Computed values

Q: What does r2SCAN give for Ga₂Si₄O₁₁ (space group P1, #1)?
A: The net moment is 0.0 μB per atom.

Task: estimate the r2SCAN result for PrAcO₂Te (space group P4/nmm, #129).
Answer: energy of formation -3.2 eV per atom

Q: What does r²SCAN, from the optical spectrum give for LiNiSb (space group F-43m, #216)?
A: The plasma energy of the free electrons is 6.79 eV.

Task: estimate the r²SCAN, of the electrons alone, at long wavelengths result for Rb₂LiRhBr₆ (space group P-3m1, #164).
Answer: birefringence 0.046 and refractive index 1.899

Q: What does r2SCAN give for SrYS₂ (space group R-3m, #166)?
A: The density is 4.18 g/cm³, the energy above competing phases is 22 meV/atom and the states at Fermi level is 0.25 per eV per atom.

Task: estimate the r2SCAN result for KBeAs (space group P6₃/mmc, #194).
Answer: energy of formation -0.5 eV per atom

Q: What does rev-vdW-DF2 give for KNbO₂ (space group P6₃/mmc, #194)?
A: The energy of formation is -2.3 eV per atom.

Task: estimate the r2SCAN result for HfTi2ZnB4 (space group Pmmm).
Answer: energy of formation -0.9 eV per atom

Q: What does PBEsol with the coupling to phonons give for MoTc₂Al (space group Fm-3m, #225)?
A: The Sommerfeld coefficient γ is 11.31 mJ/(mol K²).

Q: What does Boltzmann equation in r²SCAN+rVV10 give for GaZrS₃ (space group P3m1, #156) (temperature: 300)?
A: The mean lattice thermal conductivity at 300 K by the Boltzmann equation in r2SCAN is 13.94 W/(m K), the lattice thermal conductivity in its worst direction at 300 K by the Boltzmann equation in r2SCAN is 0.89 W/(m K), the ratio of the lattice thermal conductivity in r2SCAN with dispersion forces at 300 K in the best direction to that in the worst is 22.9, the mean width of the phonons, as a share of their frequency, in r2SCAN with dispersion forces at 300 K is 2.7 % and the share of the lattice thermal conductivity that is tunnelling between modes at 300 K by the Boltzmann equation in r2SCAN is 1 %.

Q: What does DD-r²SCANH with spin-orbit coupling give for HgIn₂Se₂ (space group P-6m2, #187)?
A: The excess of the least direct gap over the band gap by DD-r2SCANH is 0.00 eV.

Task: estimate the r2SCAN result for CdI2-type GeI₂.
Answer: hole mass in the heaviest direction 1.15 mₑ, holes' distance to the next band at their edge 1.03 eV, electrons' least distance to the next band, among the states near their edge 0.35 eV, holes' least distance to the next band, among the states near their edge 0.85 eV, mean mass of the heavier carrier in r2SCAN 1.13 mₑ and ratio of the heavier carrier's mean mass to the lighter one's in r2SCAN 3.15

Q: What does r²SCAN+rVV10, for the best-conducting or the mean polarisation give for K₃Re₂P₄ (space group Cm, #8)?
A: The photon energy at which transitions between bands give an ε2 of 1 for the best-conducting or the mean polarisation is 0.53 eV and the energy of the lowest plasmon for the best-conducting or the mean polarisation is 1.09 eV.

Q: What does Boltzmann equation in PET-MAD (on a structure that the potential relaxed and DFT didn't) give for BiRhTe (space group P2₁3, #198) (temperature: 300, grain: 50)?
A: The free path beyond which half of the heat is carried at 300 K by the Boltzmann equation in a learned potential is 128.2 nm and the mean lattice thermal conductivity in grains of 50 nm at 300 K by the Boltzmann equation in a learned potential is 3.3 W/(m K).

Q: What does PET-OMAD, harmonic (on a structure that the potential relaxed and DFT didn't) give for ZnInGa₂ (space group R-3m, #166)?
A: The lowest optical phonon at Γ (negative if imaginary) by a learned potential is 51 cm⁻¹, the highest phonon at Γ without the LO shift by a learned potential is 191 cm⁻¹, the lowest phonon among the waves that double the cell (negative if imaginary) by a learned potential is -47 cm⁻¹, the most imaginary phonon (negative, or 0 if there is none) by a learned potential is -47 cm⁻¹ and the top of the phonon spectrum by a learned potential is 191 cm⁻¹.

Q: What does r²SCAN+rVV10 give for RbTlSe (space group Pnma, #62)?
A: The density is 5.85 g/cm³, the energy above competing phases is -32 meV/atom and the cohesive energy is 2.85 eV/atom.